Calculated properties

Compound  Symmetry  Functional  Remark  Result
In3AsP2  Cmc21  PBEsol  -  density 5.068 g/cm³; mean distance to the nearest neighbour 2.559 Å; lattice constant a 12.59 Å; lattice constant b 7.271 Å; lattice constant c 6.890 Å; mean distance from In to its 4 nearest neighbours 2.575 Å
CdAgZn2  Fm-3m, #225  PBEsol  -  density 9.060 g/cm³; mean distance to the nearest neighbour 2.754 Å; mean distance from Ag to its 8 nearest neighbours 2.754 Å; mean distance from Cd to its 8 nearest neighbours 2.754 Å
Ga3AsN2  Cmc21  r2SCAN  -  density 6.010 g/cm³; mean distance to the nearest neighbour 2.050 Å; lattice constant a 10.37 Å; lattice constant b 5.937 Å; lattice constant c 5.601 Å; mean distance from N to its 4 nearest neighbours 1.987 Å
Y3NbO7  Cmcm  PBE  -  density 5.363 g/cm³; mean distance to the nearest neighbour 2.096 Å; lattice constant a 10.59 Å; lattice constant b 7.351 Å; lattice constant c 7.504 Å; mean distance from Y to its 4 nearest neighbours 2.295 Å
WCrPN  P3m1  PBE  doubtful  density 10.31 g/cm³; mean distance to the nearest neighbour 2.197 Å; lattice constant a 2.942 Å; lattice constant c 12.06 Å; mean distance from N to its 6 nearest neighbours 2.151 Å; mean distance from P to its 6 nearest neighbours 2.403 Å
ZrSc5GaTe2  Amm2  r2SCAN  -  density 5.253 g/cm³; mean distance to the nearest neighbour 2.879 Å; lattice constant a 3.960 Å; lattice constant b 13.38 Å; lattice constant c 7.646 Å; mean distance from Sc to its 11 nearest neighbours 3.191 Å
NaCdGa2  Fm-3m, #225  PBE  -  density 5.368 g/cm³; mean distance to the nearest neighbour 3.022 Å; lattice constant a 6.980 Å; mean distance from Cd to its 8 nearest neighbours 3.022 Å; mean distance from Ga to its 8 nearest neighbours 3.022 Å
MnSb4  P-1  PBEsol  -  density 6.952 g/cm³; mean distance to the nearest neighbour 2.574 Å; lattice constant a 4.054 Å; lattice constant b 5.724 Å; lattice constant c 6.269 Å; mean distance from Mn to its 6 nearest neighbours 2.597 Å
Ba3SrTaNbO9  P3m1  r2SCAN  -  density 6.492 g/cm³; mean distance to the nearest neighbour 2.175 Å; lattice constant a 5.964 Å; lattice constant c 7.617 Å; mean distance from Nb to its 3 nearest neighbours 1.890 Å; mean distance from Ta to its 3 nearest neighbours 1.911 Å
Ga4Sb3As  P-43m, #215  LDA  -  density 5.668 g/cm³; mean distance to the nearest neighbour 2.531 Å; lattice constant a 5.950 Å; mean distance from Sb to its 4 nearest neighbours 2.609 Å; mean distance from As to its 4 nearest neighbours 2.483 Å
BaSrAl8  C2/m  PBE  -  density 3.173 g/cm³; mean distance to the nearest neighbour 2.830 Å; lattice constant a 12.17 Å; lattice constant b 4.520 Å; lattice constant c 9.023 Å; β of the conventional cell 111.7 °
BaSrZr2O6  Pmn2_1, #31  PBE  -  density 5.683 g/cm³; mean distance to the nearest neighbour 2.222 Å; lattice constant a 8.355 Å; lattice constant b 5.937 Å; lattice constant c 5.930 Å; mean distance from Sr to its 8 nearest neighbours 2.794 Å
Pt6NiPdSi8  Cm, #8  PBEsol  -  density 11.18 g/cm³; mean distance to the nearest neighbour 2.395 Å; lattice constant a 11.01 Å; lattice constant b 7.122 Å; lattice constant c 8.071 Å; β of the conventional cell 132.9 °
Cd2AlGa3S8  C2, #5  r2SCAN  -  density 3.738 g/cm³; mean distance to the nearest neighbour 2.312 Å; lattice constant a 7.917 Å; lattice constant b 10.17 Å; lattice constant c 7.917 Å; β of the conventional cell 90.01 °
CsScCl3  Pm-3m, #221  PBEsol  -  density 3.619 g/cm³; mean distance to the nearest neighbour 2.745 Å; lattice constant a 5.071 Å; mean distance from Cl to its 2 nearest neighbours 2.535 Å
RbK3Se2Br12  P-4m2, #115  PBE  -  density 3.545 g/cm³; mean distance to the nearest neighbour 2.864 Å; lattice constant a 7.596 Å; lattice constant c 10.71 Å; mean distance from K to its 12 nearest neighbours 3.790 Å; mean distance from Rb to its 12 nearest neighbours 3.813 Å